Formula; Space group; Functional; Electronic density of states near the Fermi level (within about 0.4 eV) [states/eV per atom]
HfFeNiSi₂; I4̄m2; r²SCAN; 0.513